When the gas-phase reaction AsPhCl2 → AsCl2 + Ph is calculated with PBE0-D3(BJ) (remark: not checked against measurements), the bond dissociation enthalpy (BDE) at 298 K is 293.6 kJ mol⁻¹ and the entropy change of the reaction at 298 K and 1 bar is 181 J/(mol K). We ran DFT (LDA) on monoclinic (P21/c) HfO2 with Sr on 6.25% of the cation sites and compensating vacancies on 3.12% of the O sites (stress-free, one quasi-random Hf30Sr2O62 cell) (remark: not checked against measurements) and found that its pseudocubic lattice parameter, shortest axis is 5.083 Å, its middle pseudocubic lattice parameter is 5.149 Å and its longest edge of the pseudocubic cell is 5.252 Å. We ran hybrid DFT (HSE06) on a N dopant on an O site in cubic yttrium sesquioxide (Ia-3) (charge +3, spin 1, about C1 symmetry, nucleus: Y with 5 O at 2.15 to 2.38 Å and 1 N at 2.45 Å, 2.45 Å from the atom with the most spin) (remark: this charge is never the stable one; the isotropic part lacks core polarization) and found that its smallest-magnitude principal value of the ⁸⁹Y hyperfine tensor is -0.08 MHz, its intermediate-magnitude principal component of A(⁸⁹Y) is 6.41 MHz and its ⁸⁹Y principal hyperfine coupling constant (largest in magnitude) is 6.61 MHz. When ZrCl4 adsorbed on OH-terminated amorphous InGaZnO4 (6.9 OH nm⁻²) (molecular adsorption, coverage 0.86 nm⁻²) is calculated with ωB97M-V//r²SCAN+rVV10 (remark: not checked against measurements; one small patch, and a learned potential made the glass; the surface is metastable, as it has a lower form; a bond of the surface opens), the adsorption energy E_ads (negative = exothermic) is -3.09 eV. When hexagonal aluminium nitride (P6_3mc) (wurtzite, [0001] tension under constant 2 GPa hydrostatic tensile stress, other stress components relaxed, stress and strain relative to the hydrostatic state) is calculated with HSE06 on r²SCAN geometries (remark: on a coarse k-mesh that may miss the band edges), the bandgap at the r2SCAN peak stress is 3.78 eV. We ran LAK on r²SCAN geometries on an O atom (bonded to 1 In and 3 Zn at 1.94 to 2.13 Å) in amorphous In-Ga-Zn-O (In:Ga:Zn = 3:1:2) (defect-free quenched configuration #4) (remark: such values missed their lab check; a learned potential made the glass) and found that its oxygen-17 quadrupolar coupling C_Q is -1.87 MHz. We ran r²SCAN+rVV10 on the reaction GeH2(g) → GeH2* (addition to dangling bonds; the Ge atom bridges the two sites) at two bonded surface atoms (bare Ge and bare Ge) on otherwise H-covered Si(110) (1.25 nm² cell) and found that its ZPE(product) − ZPE(separated reactants) is 0.15 eV. When the gas-phase dissociative ionization e⁻ + SnMeI3 → SnMeI2 + I⁺ + 2 e⁻ is calculated with ωB97M-V//ωB97X-D3(BJ) (remark: not checked against measurements), the minimum energy thermochemically required for the reaction at 0 K is 12.79 eV. We ran PBEsol on r²SCAN+rVV10 geometries on defective SrTiO3 in the perovskite structure with 1 O vacancy and 1 Ti-site Ca per 8 f.u. (minimum-energy configuration among those sampled, fully optimized, P1 symmetry, a ≤ b ≤ c in pseudocubic notation) (remark: not checked against measurements) and found that its mean Born effective charge Z*_aa of Ca is 2.32 e, its mean Ca BEC along b is 3.32 e, its average c-axis Born charge of calcium is 3.33 e, its mean Born effective charge Z*_aa of O is -2.84 e, its mean O BEC along b is -2.90 e and its average c-axis Born charge of oxygen is -2.88 e. When oxygen interstitial close to the amorphous Al2O3/amorphous InGa3Zn2O8 interface (on the a-Al2O3 side, 2.9 Å from interface 2, bonds to Al: 4 at charge +2, 3 at charge -2) is calculated with hybrid DFT (HSE06) (remark: one site in one model; the glass itself may hold the carrier; this method missed its lab check; includes rebonding), the mass-weighted structural difference between the equilibrium geometries in charge states 0 and -2 is 15.0 amu^½ Å. We ran r²SCAN on r²SCAN+rVV10 geometries on a surface Si atom (bonded to 3 Si, and to Si of the adsorbate; 0.1 Å above the adsorbate-free surface's top heavy atom) beside the adsorbed product of the step Si-H* + SiMe3(NMe2) → Si-SiMe3* + HNMe2 on H–Si(100)(2×1) with one Si–H bond per dimer atom (coverage 0.85 × 10¹⁴ cm⁻²) (remark: the product may have lower forms) and found that its Bader charge on Si in the ground state is -0.10 e and its Bader atomic charge q(Si) in the core-hole final state, hole charge counted is -1.46 e. We ran r²SCAN on r²SCAN+rVV10 geometries on a Cl atom (in CH3Cl2Si; bonded to Si) of reacted SiMeCl3 (split into CH3Cl2Si (on Co and Si) and Cl (on Co and Si)) on Si-terminated bare CoSi2(111) surface (outermost trilayer Si-Co-Si) (coverage 0.91 × 10¹⁴ cm⁻²) (remark: other products may be lower) and found that its Bader charge on Cl in the ground state is -0.75 e, its Bader atomic charge q(Cl) in the core-hole final state, hole charge counted is -0.06 e and its gain in QTAIM electron population of the adsorbate due to the core hole (exaggerates the charge transfer) is 0.57. We ran PBEsol ΔSCF on r²SCAN+rVV10 geometries on a Si atom (in C4H12NSi; bonded to 2 H and N, and to O of the surface) of reacted SiH3(NEt2) (split into C4H12NSi (on Al and O) and H (on Al)) on bare α-Al2O3(0001) (coverage 0.73 per nm²) (remark: not checked against measurements; other products may be lower) and found that its core-level Si 2p3/2 binding-energy shift (relative to Si bonded to 3 H and N in gaseous SiH3(NEt2)) is 0.34 eV. We ran B2GP-PLYP-D3(BJ)//ωB97X-D3(BJ) on the gas-phase ion-pair formation e⁻ + i-C3F7OCH3 → CH3OCFCF3⁺ + CF3⁻ + e⁻ (parent molecule: heptafluoroisopropyl methyl ether) (remark: not checked against measurements) and found that its minimum energy thermochemically required for the reaction at 0 K is 9.43 eV. When (Sr, Zr)-codoped w-AlN with Sr on 4.17% and Zr on 4.17% of cation sites (fully relaxed, single Al44Sr2Zr2N48 SQS) is calculated with hybrid DFT (HSE06) (remark: this method missed its lab check), the calculated band gap (counting any defect levels) is 4.5 eV. We ran ωB97X-D3(BJ) on gaseous FeH(CO)4⁺ (singlet, cation of: tetracarbonylhydridoiron) and found that its maximum C-Fe-H angle is 179 °.